Simulation summary

amorphous oxide of In and Ga in the atomic ratio 1:1, O atom (neighbours Ga at 1.92 Å (which has 5 O), In at 2.11 Å (5 O), In at 2.23 Å (6 O), In at 2.40 Å (4 O); 2.73 Å from the defect) at an O vacancy (charge 0; the missing O was bonded to 2 In and 1 Ga; nearest metals Ga at 1.6 Å, In at 2.0 Å, In at 2.3 Å, In at 3.6 Å and In at 3.7 Å), 1 eV broadening, energy scale calibrated to ZnO's measured peak by r²SCAN with a full core hole (remark: not checked against measurements; a learned potential made the glass) → O K-edge σ_abs at peak 1 of 2 1.04 Mb, cross section at the 2nd of 2 maxima in the O K-edge NEXAFS 0.67 Mb
O-deficient site (V_O) with 2 F added, close to the a-La2O3/a-HfO2 interface, 0.5 Å into the amorphous HfO2 from interface 1 by HISS (remark: one site in one model; a lower structure may be missing; includes a wider rearrangement of the stack; not checked against measurements) → reaction energy of passivation with F2 as the atomic reservoir, E_F at midgap of amorphous La2O3 (negative if exothermic) -9.29 eV, passivation reaction energy (negative if exothermic) from 2 HF, releasing H2, Fermi level at mid-gap of amorphous La2O3 -3.21 eV